Simulation summary

With GGA-PBEsol, we obtain for the band of the torsion of OH bonded to Hf (the lower in wavenumber of 2 such; one mode per cell) at the reacting site before the step O-Hf(C5H5)(OH)2* + H2O → O-Hf(OH)3* + CpH (earlier: HfCp(NMe2)3 binds at O-H and loses NMe2 as HNMe2, then H2O replaces the grafted group's NMe2 with OH, releasing HNMe2 (twice)) on hydroxylated α-cristobalite SiO2(101) (single silanols, 4.9 OH/nm²) (supercell cross-section 1.6 nm²) (remark: not checked against measurements; less sure, as it couples to atoms that were held; rough, from few k-points) an IIR per cell (in-plane, x + y) of 28 km/mol.